We ran LDA on GaAl2As3 (P3m1) and found that its hole mass (harmonic mean over directions) is 0.170 m_e.